Calculated properties

Task: estimate the harmonic transition-state theory on RPBE//rev-vdW-DF2 result for the decomposition of surface-bound CH2CHCH(CH2)O to surface-bound CH2CH(O)CHCH and hydrogen adatom on Mo(110).
Answer: log10 of the forward rate constant in s⁻¹ (200 °C) 9.7, log10 of the forward rate constant in s⁻¹ (300 °C) 10.3, log10 of the forward rate constant in s⁻¹ (400 °C) 10.8 and log10 of the backward rate constant in s⁻¹ (300 °C, per site at unit coverages) 4.0

Task: estimate the harmonic transition-state theory on RPBE//rev-vdW-DF2 result for the reaction cod* → cyclo[CH2CH2CHCHCH2CHCHCH]* + H* on Rh(111) (cod: 1,5-cyclooctadiene).
Answer: log10 of the forward rate constant in s⁻¹ (200 °C) 10.1, log10 of the forward rate constant in s⁻¹ (300 °C) 10.6, log10 of the forward rate constant in s⁻¹ (400 °C) 11.0, log10 of the backward rate constant in s⁻¹ (300 °C, per site at unit coverages) 5.7 and log10 of the reaction probability per collision from the gas (300 °C) -8.4

Q: What does harmonic transition-state theory on optB88-vdW//rev-vdW-DF2 give for the elementary step CCHCCHC* + * → CCHC* + CHC* on Ru(0001) (remark: the same calculation in rev-vdW-DF2 missed its lab check on barriers)?
A: The log10 of the forward rate constant in s⁻¹ (200 °C) is 1.4, the log10 of the forward rate constant in s⁻¹ (300 °C) is 3.5, the log10 of the forward rate constant in s⁻¹ (400 °C) is 5.0 and the log10 of the backward rate constant in s⁻¹ (300 °C, per site at unit coverages) is 4.2.